Computed values

Task: estimate the r²SCAN result for the recoil ejection of HfS from the surface of S-substituted monoclinic HfO₂(1̄11) (6.9 S/nm² on O sites, starting from the bare surface) (HfS kicked as a unit along the outward surface normal, shared ligands included, bound by 4 Hf-S and 1 S-Hf bonds, Hf 1.21 Å below the topmost atom, 1.31 nm² supercell, T = 0 K).
Answer: average net atomic charge (Bader) per S atom bonded to it before the recoil is applied -1.16 e